Calculated properties

Compound	Case	Functional	θ$_{max}$(F–Mo–N) [°]
gaseous MoF3(NH2)⁺	doublet, cation of: amidotrifluoromolybdenum	ωB97X-D3(BJ)	104